Y<sub>5</sub>RhPd<sub>4</sub> in P4/mmm, No. 123 by r2SCAN+rVV10 → mean atomic volume 20.8 Å³ per atom
Hf<sub>2</sub>ZrSn<sub>2</sub>Se<sub>10</sub> in P-3m1, No. 164, neutral Se-on-Sn antisite defect (Se<sub>Sn</sub>), calculated in a cell of 45 atoms by DD-RSH-CAM → computed max. energy gap near E<sub>F</sub> 1.194 eV, computed electronic gap between occupied and empty levels 1.194 eV